Formula & System & Theory & Remark & Energy of the crystal that it was cut from relative to the bulk monoclinic (P21/c) phase [meV per cation] \\
\hline
free-standing (001) slab of monoclinic (P21/c) Hf0.5Zr0.5O2 with 2 cation layers & Hf and Zr in alternate planes, bare & LDA on r2SCAN+rVV10 geometries & not checked against measurements & 0.3 \\